According to r2SCAN, Cu substituting for Si at the Σ19 (331)[1-10] symmetric tilt grain boundary in diamond-cubic Si (substituting on the most open Si site, charge 0, one solute atom per 0.97 nm²) (remark: not checked against measurements) has an impurity segregation energy with respect to the substitutional position in bulk Si (negative = attractive) of -0.42 eV.